formula & space group & functional & remark & result \\
\hline
K$_2$SnTaO$_6$ & Fm-3m, no. 225 & PBEsol & doubtful & electron-phonon coupling strength λ 0.106; electron mean free path (EMFP) at 300 K 8.373 nm \\
LaYNi2 & Pm & N12 & - & computed band gap 0.00 eV \\
CdZn3Pb2O8 & R-3m & PBEsol & - & formation enthalpy -1.10 eV atom⁻¹ \\
LaGa3Al4 & P4/mmm & PET-OMat-S (machine-learned potential) & - & polycrystalline shear modulus in the Voigt-Reuss-Hill approximation 24.78 GPa; aggregate Young's modulus Y (VRH) 66.26 GPa; C11 89.47 GPa; C12 47.88 GPa; C13 59.14 GPa; C33 106.2 GPa \\